rev-vdW-DF2 predicts that HCHO* → HCO* + H* on Ru(0001) with 2.9 trimethylenemethane units per nm² preadsorbed (1.02 nm² cell, tmm: trimethylenemethane) (remark: this method missed its lab check on clean surfaces' barriers; any barrier to entering the layer is left out) has an ETS relative to the gas-phase reactant of -0.90 eV. r²SCAN+rVV10//rev-vdW-DF2 gives the dissociation of adsorbed Ir(CH2CHCH2)(CO)3 into adsorbed Ir(CH2CCH2)(CO)3 and H on NH-precovered Ir(211) (7.7 NH per nm²) (periodic surface cell of 1.82 square nanometres) (remark: the same calculation in rev-vdW-DF2 missed its lab check on clean surfaces' barriers; the barrier may be far too high, as the path may not begin at the reactant's lowest pose) an ETS relative to the gas-phase reactant of -3.26 eV and a ΔΔE_TS (covered − clean, each vs. gas phase) of 1.44 eV. optB88-vdW//rev-vdW-DF2 predicts that the step Mo(acac)3* → Mo(CH3C(O)CC(CH3)O)(acac)2* + H* on the (110) face of molybdenum precovered by 14.3 Al atoms per nm² (1.75 nm² cell, acac: acetylacetonate) (remark: the same calculation in rev-vdW-DF2 missed its lab check on clean surfaces' barriers) has an ETS relative to the gas-phase reactant of -1.16 eV. RPBE//rev-vdW-DF2 predicts that (CH3)2NNH2* dissociation into N(CH3)2* and NH2* on F-precovered Rh(111) (9.9 F/nm²) (periodic surface cell of 1.01 square nanometres) (remark: the barrier may be too high, as the path starts above the reactants' lowest state; any barrier to entering the layer is left out) has an ETS relative to the gas-phase reactant of -0.12 eV.